Computed values

At the r2SCAN+rVV10 level, Mn₂OSe (P4̄m2) shows a maximum on-site magnetic moment of 3.74 μB, a magnetization of 0.00 T and an energy of the lowest non-ferromagnetic order relative to the ferromagnetic state of -336 meV per magnetic atom.
As measured, Na2Cu4S3 (C2/m) has a density of 4.45 g/cm³ (Ag4K2S3 type, single crystal, directly measured density). At the DFT-r2SCAN level, Na₂Cu₄S₃ (C2/m) shows a calculated density of 4.48 g/cc, an energy above the lowest-energy combination of other phases of 16 meV atom⁻¹ and a cohesive energy Ec of 3.58 eV/atom.
According to DFT-r2SCAN, K2Se2 (P-62m) has a theoretical band gap of 1.1 eV.
According to DFT-PBE, ZrBeSi (P6₃/mmc) has a ΔEf of -0.8 eV/atom.